LDA gives the Nb-Cr compound Nb4Cr (space group I4/m, tetragonal) an average DOS within approximately ±0.2 eV of the Fermi level of 1.227 states/eV per atom.

PBEsol gives the Ti-Ru-Ni-Al compound Ti2RuNiAl2 (space group P-6m2, hexagonal) an average DOS within approximately ±0.2 eV of the Fermi level of 0.758 states/eV per atom, a G_VRH of 49.00 GPa, a Young's modulus E in the Hill approximation of 133.5 GPa, a second-order elastic constant C11 of 277.8 GPa, a second-order elastic constant C12 of 143.5 GPa and a second-order elastic constant C13 of 95.79 GPa.

r2SCAN predicts that SnSiGe2 (space group R3m) (+1.5% biaxial strain in the (0001) plane) has an average DOS within approximately ±0.2 eV of the Fermi level of 0.029 states/eV per atom, an E_strained − E_unstrained of 4.842 meV atom⁻¹ and an average of the two in-plane principal stresses (tension taken as positive) of 2.162 GPa.

r2SCAN gives Ga4PSb3 (space group Cm, monoclinic) an average DOS within approximately ±0.2 eV of the Fermi level of 0.017 states/eV per atom.